DFT results

Task: estimate the r2SCAN+D4 result for rhombohedral CsNaTlBi [R3m, rhombohedral].
Answer: mean atomic volume 41.5 Å3/atom